Simulation summary

cubic silicon (No. 227), interstitial Na at the Frank partial of interstitial type, Burgers vector 1/3⟨111⟩, line along ⟨110⟩, fault plane (111), core structure: 5/7 ring, with every atom fourfold, one defect per 15.4 Å of line by r²SCAN -> d_min(Na–X) in bulk, X = any neighboring atom, charge state +1 2.51 Å, Löwdin charge of Na in the bulk, charge state +1 0.76 e